DFT results

[r2SCAN] ordered Mg0.25Cd0.75Te [P3m1], [1-100] axis strained uniaxially by +1%: energy relative to the unstrained cell = 0.417 meV/atom, uniaxial stress, positive in tension = 0.385 GPa
[rigid-ion Morse (force field)] rock-salt BaO [Fm-3m], +1.5% shear strain between [001] and [110]: energy relative to the unstrained cell = 0.250 meV/atom, shear stress = 0.257 GPa
[PBEsol] CuAu-I-type PtMn, [001] axis strained uniaxially by -0.8%: energy relative to the unstrained cell = 0.450 meV/atom, uniaxial stress, positive in tension = -1.341 GPa
[SOGGA] CdAlGaSe3Te [P1], -1.5% biaxial strain in the (100) plane: energy relative to the unstrained cell = 2.889 meV/atom, mean in-plane stress, positive in tension = -1.096 GPa
[r2SCAN] Li2TlGaTe4 (lithium thallium gallium telluride) [I-4], [001] axis strained uniaxially by -2%: energy relative to the unstrained cell = 0.792 meV/atom, uniaxial stress, positive in tension = -0.380 GPa
[HSE06] ordered HgSe0.4Te0.6 [R3m], [1-100] axis strained uniaxially by +1.5%: energy relative to the unstrained cell = 1.007 meV/atom, uniaxial stress, positive in tension = 0.668 GPa
[PET-MAD-S 1.6 (machine-learned potential)] CuAl2-type Ta2Ni, biaxial ε_∥ = +3%, (001) plane: energy relative to the unstrained cell = 29.53 meV/atom, mean in-plane stress, positive in tension = 9.795 GPa
[PBEsol] BaYSe2F [P4/mmm], biaxial ε_∥ = -3%, (001) plane: energy relative to the unstrained cell = 24.91 meV/atom, mean in-plane stress, positive in tension = -5.391 GPa
[r2SCAN] IrSnTe (iridium tin telluride) [P2_1/c], (001) in-plane biaxial strain of -4.5%, no out-of-plane cell relaxation (remark: doubtful: two programs disagree under PBEsol): energy relative to the unstrained cell = 98.81 meV/atom
[PBEsol] Cs5AgCl4 (cesium silver chloride) [I4/mmm], [001] axis strained uniaxially by -1.6%: energy relative to the unstrained cell = 1.036 meV/atom, uniaxial stress, positive in tension = -0.506 GPa
[BEEF-vdW] CuAg2C3N3S3 [Cm], +3.6% biaxial strain in the (001) plane: energy relative to the unstrained cell = 5.101 meV/atom, mean in-plane stress, positive in tension = 1.062 GPa
[LDA] ordered Sn0.125Ge0.125Si0.75 [Pmm2], +1.5% shear, axes [010] and [001]: energy relative to the unstrained cell = 1.022 meV/atom, shear stress = 1.027 GPa
[LDA] CaAgRhH6 (calcium silver rhodium hydride) [F-43m], [001] axis strained uniaxially by +1.5%: energy relative to the unstrained cell = 0.490 meV/atom, uniaxial stress, positive in tension = 1.194 GPa
[MS-PBEl] wurtzite ZnS [P63mc], +2.4% uniaxial strain along [11-20], other dimensions held: energy relative to the unstrained cell = 5.592 meV/atom, uniaxial stress, positive in tension = 2.267 GPa
[PBEsol] CdZn3W4O16 [P2], +2% biaxial strain in the (100) plane, other dimensions held: energy relative to the unstrained cell = 7.590 meV/atom, mean in-plane stress, positive in tension = 4.905 GPa
[rev-vdW-DF2] 4H-SnS2 [P63mc], +1.12% shear strain between [1-100] and [0001]: energy relative to the unstrained cell = 0.089 meV/atom, shear stress = 0.111 GPa
[rigid-ion Morse (force field)] Mg2ZnO3 (magnesium zinc oxide) [I4/mmm], [001] axis strained uniaxially by -1.6%: energy relative to the unstrained cell = 1.970 meV/atom, uniaxial stress, positive in tension = -4.349 GPa
[LDA] AlN [P42/mnm], +2% biaxial strain in the (110) plane: energy relative to the unstrained cell = 11.44 meV/atom, mean in-plane stress, positive in tension = 8.403 GPa
[SevenNet-0 (machine-learned potential)] Re-Rh compound ReRh2 [Cmcm], biaxial ε_∥ = +1%, (010) plane: energy relative to the unstrained cell = 1.731 meV/atom, mean in-plane stress, positive in tension = 2.025 GPa
[r2SCAN+rVV10] AlB2N3 [Cm], biaxial ε_∥ = -1%, (001) plane: energy relative to the unstrained cell = 3.311 meV/atom, mean in-plane stress, positive in tension = -5.852 GPa
[MACE-MPA-0 (machine-learned potential)] SrPdP (strontium palladium phosphide) [I4_1md], [100] axis strained uniaxially by -0.5%: energy relative to the unstrained cell = 0.137 meV/atom, uniaxial stress, positive in tension = -0.398 GPa
[LDA] B3 magnesium selenide, biaxial ε_∥ = -1.2%, (001) plane: energy relative to the unstrained cell = 1.021 meV/atom, mean in-plane stress, positive in tension = -0.535 GPa
[r2SCAN] In3Al3Sb2As4 [P3m1], (11-20) in-plane biaxial strain of -3%, no out-of-plane cell relaxation: energy relative to the unstrained cell = 23.91 meV/atom, mean in-plane stress, positive in tension = -4.882 GPa
[rVV10] bismuth selenide bromide (BiSeBr) [P2_1/m], +1.12% shear, axes [010] and [100]: energy relative to the unstrained cell = 0.099 meV/atom, shear stress = 0.086 GPa
[r2SCAN] Cd4Zn3S5Te2 [R3m], (0001) in-plane biaxial strain of +1%, no out-of-plane cell relaxation: energy relative to the unstrained cell = 1.905 meV/atom, mean in-plane stress, positive in tension = 1.176 GPa
[PET-OMAD-S (machine-learned potential)] In2NAs [P-4m2], biaxial ε_∥ = -2.4%, (001) plane: energy relative to the unstrained cell = 6.375 meV/atom, mean in-plane stress, positive in tension = -1.841 GPa
[PET-OMat-S (machine-learned potential)] zinc-blende GaAs [F-43m], +2.25% shear strain between [110] and [001]: energy relative to the unstrained cell = 1.932 meV/atom, shear stress = 1.121 GPa
[PET-MAD-S 1.6 (machine-learned potential)] V-Ru-Zn compound VRu2Zn [P4/mmm], [110] axis strained uniaxially by -0.5%: energy relative to the unstrained cell = 0.309 meV/atom, uniaxial stress, positive in tension = -1.363 GPa
[rVV10] Sn2As2Te5 [P-3m1], +1% biaxial strain in the (0001) plane: energy relative to the unstrained cell = 1.327 meV/atom, mean in-plane stress, positive in tension = 0.674 GPa
[r2SCAN] Sc4La3BiO12 [P1], -1% biaxial strain in the (001) plane: energy relative to the unstrained cell = 2.035 meV/atom, mean in-plane stress, positive in tension = -2.493 GPa
[PET-OMat-S (machine-learned potential)] gallium mononitride (GaN), [11-20] axis strained uniaxially by +2.4%: energy relative to the unstrained cell = 6.166 meV/atom, uniaxial stress, positive in tension = 6.721 GPa
[LDA] Sc-Zr-Ru-Pt compound ScZrRuPt [F-43m], biaxial ε_∥ = +2%, (001) plane (remark: doubtful): energy relative to the unstrained cell = 1.253 meV/atom